Computed values

At the DFT-PBEsol level, a neutral N antisite on the C site (next to 3 Hf and 3 Ta) in Hf2TaC2N (space group P3m1, No. 156) (relative to the pure elements, supercell of 54 atoms) shows an energy of formation of -1.27 eV. According to DFT-PBEsol, the (11-20) surface plane of SrCaCu2P2 (space group P-3m1, No. 164) (4.0 Å thick) has a specific surface energy of 1.10 J m⁻².